crystal & symmetry & method & longitudinal speed of sound in a polycrystal [km/s] & transverse speed of sound in a polycrystal [km/s] & elastic Debye temperature [K] \\
\hline
ZnPbCdMgSe$_4$ & I$\bar{4}$ & DFT-PBEsol & 3.258 & 1.164 & 129.2 \\